{"compound": "orthorhombic Ta6CN5", "space_group": "No. 38", "method": "PET-MAD-S 1.6 (machine-learned potential)", "formation energy [eV/atom]": -1.15}
{"compound": "Zr3S2Se4", "space_group": "P-3m1", "method": "HSE06+D3(BJ)", "theoretical smallest direct gap [eV]": 1.362}
{"compound": "triclinic Bi2Cs2O5", "space_group": "No. 1", "system": "-2.25% uniaxial strain parallel to [100]", "method": "DFT (PBEsol)", "remark": "without LO-TO splitting", "highest zone-center phonon [cm-1]": 543}
{"compound": "MgZnSe2", "space_group": "R3m", "system": "+1.5% biaxial strain in the (0001) plane", "method": "DFT (PBEsol)", "energy relative to the unstrained cell [meV/atom]": 3.208, "mean in-plane stress, positive in tension [GPa]": 1.460}
{"compound": "AgCuAl2O4", "space_group": "P-6m2", "system": "-3.6% biaxial strain in the (0001) plane, other dimensions held", "method": "HSE06 hybrid DFT", "theoretical band gap [eV]": 2.58}
{"compound": "rhombohedral SnIn2CdO6", "space_group": "No. 146", "method": "SevenNet-0 (machine-learned potential)", "shear modulus (Hill average) [GPa]": 46.98, "Young's modulus (Hill average) [GPa]": 127.0, "elastic constant C11 [GPa]": 235.3, "elastic constant C12 [GPa]": 134.8, "elastic constant C13 [GPa]": 98.66, "elastic constant C33 [GPa]": 176.9}
{"compound": "Ge3N4", "space_group": "I-43d", "method": "DFT (PBEsol)", "energy relative to the P63/m structure [meV/atom]": 48.93}
{"compound": "Cr2Co", "space_group": "Fd-3m", "system": "-0.5% biaxial strain in the (111) plane", "method": "DFT-LDA", "remark": "doubtful: the average over energy may be far from the value at the Fermi level itself, and can even change the other way", "density of states within about 0.2 eV of the Fermi level [states/eV per atom]": 1.051}
{"compound": "Sc2WC2", "space_group": "C2/c", "method": "r²SCAN+SOC", "formation energy [eV/atom]": -0.62}
{"compound": "monoclinic TcBa2H7", "space_group": "No. 8", "method": "HSE06 hybrid DFT", "lowest optical phonon at the zone centre (negative if imaginary) [cm⁻¹]": 45.99}
{"compound": "hexagonal WTa2N3", "space_group": "No. 190", "method": "HSE03+SOC", "density of states within about 0.4 eV of the Fermi level [states/eV per atom]": 0.302}
{"compound": "monoclinic Ni3CoMn", "space_group": "No. 8", "method": "AM05", "density of states within about 0.4 eV of the Fermi level [states/eV per atom]": 1.523, "spin polarisation near the Fermi level [%]": -27.40, "largest spin moment on one atom [μB]": 2.084}